We ran DFT (r2SCAN) on intermetallic Rh4CuIn3 (space group P4/mmm) and found that its absorption cross section per particle volume (C_abs/V) for a small sphere immersed in water, 400 to 700 nm is 18 μm²/μm³ and its absorption cross section per particle volume (C_abs/V) for a small sphere immersed in water, 700 to 1350 nm is 5.9 μm²/μm³.
We ran DFT (r2SCAN) on the strontium nickel gallium germanide Sr2Ni4Ga3Ge (space group P-4m2) and found that its absorption cross section per particle volume (C_abs/V) for a small sphere immersed in water, 400 to 700 nm is 28 μm²/μm³ and its absorption cross section per particle volume (C_abs/V) for a small sphere immersed in water, 700 to 1350 nm is 4.8 μm²/μm³.
We ran DFT (r2SCAN) on SrCu2Zn (space group R3m) and found that its absorption cross section per particle volume (C_abs/V) for a small sphere immersed in water, 400 to 700 nm is 33 μm²/μm³ and its absorption cross section per particle volume (C_abs/V) for a small sphere immersed in water, 700 to 1350 nm is 4.3 μm²/μm³.
When intermetallic Ba2Ag3AuZn4 (space group P-4m2) is calculated with DFT (r2SCAN), the absorption cross section per particle volume (C_abs/V) for a small sphere immersed in water, 400 to 700 nm is 23 μm²/μm³ and the absorption cross section per particle volume (C_abs/V) for a small sphere immersed in water, 700 to 1350 nm is 4.6 μm²/μm³.
We ran DFT (r2SCAN) on intermetallic CaLa2Sc (space group P4/mmm) and found that its absorption cross section per particle volume (C_abs/V) for a small sphere immersed in water, 400 to 700 nm is 22 μm²/μm³ and its absorption cross section per particle volume (C_abs/V) for a small sphere immersed in water, 700 to 1350 nm is 5.5 μm²/μm³.
When WRh2 (space group Pnma) is calculated with DFT (r2SCAN), the absorption cross section per particle volume (C_abs/V) for a small sphere immersed in water, 400 to 700 nm is 7.0 μm²/μm³ and the absorption cross section per particle volume (C_abs/V) for a small sphere immersed in water, 700 to 1350 nm is 2.8 μm²/μm³.
We ran DFT (r2SCAN) on Sr2In5Al3 (space group P-4m2) and found that its absorption cross section per particle volume (C_abs/V) for a small sphere immersed in water, 400 to 700 nm is 9.7 μm²/μm³ and its absorption cross section per particle volume (C_abs/V) for a small sphere immersed in water, 700 to 1350 nm is 4.1 μm²/μm³.
We ran DFT (r2SCAN) on Y6Ir5Al7 (space group P63/mcm) and found that its absorption cross section per particle volume (C_abs/V) for a small sphere immersed in water, 400 to 700 nm is 16 μm²/μm³ and its absorption cross section per particle volume (C_abs/V) for a small sphere immersed in water, 700 to 1350 nm is 4.8 μm²/μm³.
When intermetallic La2Ir3ZnSn4 (space group P-4m2) is calculated with DFT (r2SCAN), the absorption cross section per particle volume (C_abs/V) for a small sphere immersed in water, 400 to 700 nm is 20 μm²/μm³ and the absorption cross section per particle volume (C_abs/V) for a small sphere immersed in water, 700 to 1350 nm is 6.8 μm²/μm³.
We ran DFT (r2SCAN) on intermetallic Ta2Nb4Mo (space group P-1) and found that its absorption cross section per particle volume (C_abs/V) for a small sphere immersed in water, 400 to 700 nm is 13 μm²/μm³ and its absorption cross section per particle volume (C_abs/V) for a small sphere immersed in water, 700 to 1350 nm is 4.5 μm²/μm³.
We ran DFT (r2SCAN) on Ti2Ru (space group Cmcm) and found that its absorption cross section per particle volume (C_abs/V) for a small sphere immersed in water, 400 to 700 nm is 8.9 μm²/μm³ and its absorption cross section per particle volume (C_abs/V) for a small sphere immersed in water, 700 to 1350 nm is 3.8 μm²/μm³.
We ran DFT (r2SCAN) on Ti2WGe2 (space group P4/mbm) and found that its absorption cross section per particle volume (C_abs/V) for a small sphere immersed in water, 400 to 700 nm is 13 μm²/μm³ and its absorption cross section per particle volume (C_abs/V) for a small sphere immersed in water, 700 to 1350 nm is 5.2 μm²/μm³.
We ran DFT (r2SCAN) on intermetallic Sc2TiPd5 (space group Pbam) and found that its absorption cross section per particle volume (C_abs/V) for a small sphere immersed in water, 400 to 700 nm is 15 μm²/μm³ and its absorption cross section per particle volume (C_abs/V) for a small sphere immersed in water, 700 to 1350 nm is 6.8 μm²/μm³.
When BaSrAuGeSi2 (space group Fmmm) is calculated with DFT (r2SCAN), the absorption cross section per particle volume (C_abs/V) for a small sphere immersed in water, 400 to 700 nm is 12 μm²/μm³ and the absorption cross section per particle volume (C_abs/V) for a small sphere immersed in water, 700 to 1350 nm is 5.7 μm²/μm³.
When the lithium rhodium hydride Li4RhH4 (space group I4/m) is calculated with DFT (r2SCAN), the absorption cross section per particle volume (C_abs/V) for a small sphere immersed in water, 400 to 700 nm is 25 μm²/μm³ and the absorption cross section per particle volume (C_abs/V) for a small sphere immersed in water, 700 to 1350 nm is 24 μm²/μm³.
When the barium molybdenum nitride Ba2Mo2N5 (space group C2/m) is calculated with DFT (r2SCAN), the absorption cross section per particle volume (C_abs/V) for a small sphere immersed in water, 400 to 700 nm is 7.6 μm²/μm³ and the absorption cross section per particle volume (C_abs/V) for a small sphere immersed in water, 700 to 1350 nm is 2.3 μm²/μm³.
We ran DFT (r2SCAN) on Sc3PSe2 (space group C2/m) and found that its absorption cross section per particle volume (C_abs/V) for a small sphere immersed in water, 400 to 700 nm is 14 μm²/μm³ and its absorption cross section per particle volume (C_abs/V) for a small sphere immersed in water, 700 to 1350 nm is 18 μm²/μm³.
We ran r²SCAN+rVV10 on the lanthanum tin bismuth telluride La8SnBi3Te4 (space group R-3m) and found that its absorption cross section per particle volume (C_abs/V) for a small sphere immersed in water, 400 to 700 nm is 12 μm²/μm³ and its absorption cross section per particle volume (C_abs/V) for a small sphere immersed in water, 700 to 1350 nm is 6.7 μm²/μm³.
When intermetallic Sr2Pt5Zn5 (space group Pmmm) is calculated with DFT (r2SCAN), the absorption cross section per particle volume (C_abs/V) for a small sphere immersed in water, 400 to 700 nm is 24 μm²/μm³ and the absorption cross section per particle volume (C_abs/V) for a small sphere immersed in water, 700 to 1350 nm is 5.4 μm²/μm³.
We ran DFT (r2SCAN) on the niobium rhodium boride NbRhB3 (space group Cmcm) and found that its absorption cross section per particle volume (C_abs/V) for a small sphere immersed in water, 400 to 700 nm is 12 μm²/μm³ and its absorption cross section per particle volume (C_abs/V) for a small sphere immersed in water, 700 to 1350 nm is 4.5 μm²/μm³.
When intermetallic Sr2PdZn3Sn4 (space group P-4m2) is calculated with DFT (r2SCAN), the absorption cross section per particle volume (C_abs/V) for a small sphere immersed in water, 400 to 700 nm is 16 μm²/μm³ and the absorption cross section per particle volume (C_abs/V) for a small sphere immersed in water, 700 to 1350 nm is 7.1 μm²/μm³.
When intermetallic Sc5Ru4Zn (space group P4/mmm) is calculated with DFT (r2SCAN), the absorption cross section per particle volume (C_abs/V) for a small sphere immersed in water, 400 to 700 nm is 15 μm²/μm³ and the absorption cross section per particle volume (C_abs/V) for a small sphere immersed in water, 700 to 1350 nm is 9.7 μm²/μm³.
When the cobalt palladium oxide Co2Pd2O7 (space group Fd-3m) is calculated with r²SCAN+U, the absorption cross section per particle volume (C_abs/V) for a small sphere immersed in water, 400 to 700 nm is 7.1 μm²/μm³ and the absorption cross section per particle volume (C_abs/V) for a small sphere immersed in water, 700 to 1350 nm is 8.6 μm²/μm³.
When Y4SnCSb (space group Cmcm) is calculated with DFT (r2SCAN), the absorption cross section per particle volume (C_abs/V) for a small sphere immersed in water, 400 to 700 nm is 14 μm²/μm³ and the absorption cross section per particle volume (C_abs/V) for a small sphere immersed in water, 700 to 1350 nm is 7.7 μm²/μm³.
We ran DFT (r2SCAN) on intermetallic FePd6Ag (space group P4/mmm) and found that its absorption cross section per particle volume (C_abs/V) for a small sphere immersed in water, 400 to 700 nm is 15 μm²/μm³ and its absorption cross section per particle volume (C_abs/V) for a small sphere immersed in water, 700 to 1350 nm is 3.5 μm²/μm³.
We ran DFT (r2SCAN) on Pt4Cu3Ga (space group P4/mmm) and found that its absorption cross section per particle volume (C_abs/V) for a small sphere immersed in water, 400 to 700 nm is 19 μm²/μm³ and its absorption cross section per particle volume (C_abs/V) for a small sphere immersed in water, 700 to 1350 nm is 4.2 μm²/μm³.
We ran r²SCAN+rVV10 on intermetallic BaPtBi2 (space group Cmmm) and found that its absorption cross section per particle volume (C_abs/V) for a small sphere immersed in water, 400 to 700 nm is 17 μm²/μm³ and its absorption cross section per particle volume (C_abs/V) for a small sphere immersed in water, 700 to 1350 nm is 6.0 μm²/μm³.
We ran DFT (r2SCAN) on intermetallic CaNi5Zn7 (space group Imm2) and found that its absorption cross section per particle volume (C_abs/V) for a small sphere immersed in water, 400 to 700 nm is 17 μm²/μm³ and its absorption cross section per particle volume (C_abs/V) for a small sphere immersed in water, 700 to 1350 nm is 4.6 μm²/μm³.
When intermetallic FePt2Be (space group P4/mmm) is calculated with DFT (r2SCAN), the absorption cross section per particle volume (C_abs/V) for a small sphere immersed in water, 400 to 700 nm is 14 μm²/μm³ and the absorption cross section per particle volume (C_abs/V) for a small sphere immersed in water, 700 to 1350 nm is 5.7 μm²/μm³.
We ran DFT (r2SCAN) on the magnesium rhodium germanide MgRh4Ge6 (space group I-42m) and found that its absorption cross section per particle volume (C_abs/V) for a small sphere immersed in water, 400 to 700 nm is 10 μm²/μm³ and its absorption cross section per particle volume (C_abs/V) for a small sphere immersed in water, 700 to 1350 nm is 5.2 μm²/μm³.
We ran DFT (r2SCAN) on Hf2ZrSn (space group P4/mmm) and found that its absorption cross section per particle volume (C_abs/V) for a small sphere immersed in water, 400 to 700 nm is 16 μm²/μm³ and its absorption cross section per particle volume (C_abs/V) for a small sphere immersed in water, 700 to 1350 nm is 4.4 μm²/μm³.
We ran r²SCAN+rVV10 on Sr2Ag4GeSb3 (space group P-4m2) and found that its absorption cross section per particle volume (C_abs/V) for a small sphere immersed in water, 400 to 700 nm is 17 μm²/μm³ and its absorption cross section per particle volume (C_abs/V) for a small sphere immersed in water, 700 to 1350 nm is 6.9 μm²/μm³.